The Si recoil in silicon nitride (β-Si3N4 crystal structure, CN = 4 (N), 182-atom box at 0 K, [-0.23 -0.31 0.54 1] recoil, 41° from a direct hit on a bonded neighbour, N atom 3.8 Å downrange at a lateral offset of 0.8 Å) was studied in r2SCAN molecular dynamics, where its max. KE of any other atom (E_PKA = 35.7 eV) equals 4.0 eV, its max. KE of any other atom (E_PKA = 42.8 eV) equals 5.2 eV, its max. KE of any other atom (E_PKA = 51.4 eV) equals 8.7 eV, its max. KE of any other atom (E_PKA = 56.3 eV) equals 11.0 eV and its max. KE of any other atom (E_PKA = 61.6 eV) equals 13.6 eV.
A recoiling Si atom in Si [Fd-3m] (bonded to 4 Si, 144-atom cell at 0 K, kicked along [0.83 -0.98 -1], 5° from pointing at a bonded neighbour, on a line that passes 0.2 Å from the Si atom 2.4 Å ahead) was studied in r2SCAN molecular dynamics, where its max. KE of any other atom (E_PKA = 6.91 eV) equals 4.2 eV, its max. KE of any other atom (E_PKA = 8.29 eV) equals 5.3 eV, its max. KE of any other atom (E_PKA = 9.95 eV) equals 6.5 eV, its max. KE of any other atom (E_PKA = 11.9 eV) equals 8.1 eV, its max. KE of any other atom (E_PKA = 13.1 eV) equals 9.0 eV and its max. KE of any other atom (E_PKA = 14.3 eV) equals 10.0 eV.